Calculated properties

Formula  Space group  Case  Theory  Remark  Result
SrPbHgO₂Cl₂  Cm, monoclinic  -  HSE06  -  E_f -1.60 eV per atom
hafnium nickel aluminum arsenide Hf₂Ni₂AlAs  I4̄2d, tetragonal  +2% uniaxial strain along [001]  r²SCAN  -  strain energy per atom 4.131 meV/atom; σ_uniaxial (tensile > 0) 3.910 GPa
Ga2Si2Se7  C2/m  -  evGW0@r2SCAN  -  calculated direct band gap 1.187 eV
V-Cr compound V₂Cr₃  I4/mmm, tetragonal  -3% biaxial strain in the (001) plane, other dimensions held  r²SCAN  -  density of states within about 0.2 eV of the Fermi energy 0.594 states/eV per atom; strain energy per atom 43.89 meV/atom; avg. in-plane stress (+ = tension) -20.85 GPa
YOBr  P4/nmm, tetragonal  -  HSE06+D3  -  electron effective mass 0.67 m_e
ordered Sn₀.₄Si₀.₂Ge₀.₄  R3m, rhombohedral  +2.4% biaxial strain in the (0001) plane  r²SCAN  -  cell volume per atom 28.0 A^3/atom
calcium vanadium oxide CaV₄O₁₀  Pmm2, orthorhombic  no spin  PBEsol  -  cell volume per atom 12.6 A^3/atom
cubic perovskite TlMnF₃  -  -1% uniaxial strain along [001]  PBEsol  doubtful  hole effective mass (harmonic mean over directions) 2.842 m_e
Li7Nb12O24  P-1  -  MACE-MPA-0 (machine-learned potential)  -  B0 150 GPa
Ni-Ag-Cu compound Ni₂AgCu₅  C2/m, monoclinic  +2% biaxial strain in the (010) plane, other dimensions held  HISS  -  calculated Eg 0.00 eV
MgZn3Hg2S6  P1  -  PBEsol  -  cell volume per atom 21.6 A^3/atom
C₆H₁₄O₅  C2, monoclinic  at 4.5 GPa  rVV10  -  calculated direct band gap 6.030 eV
Hf-Co-Zn compound Hf₂Co₂Zn  Immm, orthorhombic  -  SevenNet-l3i5 (machine-learned potential)  -  B0 159 GPa
Nb-Ir compound Nb₅Ir  Cmmm, orthorhombic  at 4 GPa  MS-B86bl  -  density of states within about 0.2 eV of the Fermi energy 0.567 states/eV per atom
yttrium indium oxide Y₄In₂O  P2₁/m, monoclinic  +1% biaxial strain in the (001) plane  r²SCAN  -  cell length a 6.427 Å; b-axis lattice constant 6.926 Å; lattice constant c 9.047 Å; ρ_calc 5.331 g/cm^3; average nearest-neighbor distance 2.476 Å; shortest Y–X distance (X in the first shell) 2.201 Å
ordered Cd₀.₁₂₅Hg₀.₃₇₅Mg₀.₅S₀.₂₅Se₀.₇₅  Cm, monoclinic  +2% uniaxial strain along [010]  r²SCAN  -  electron effective mass 0.11 m_e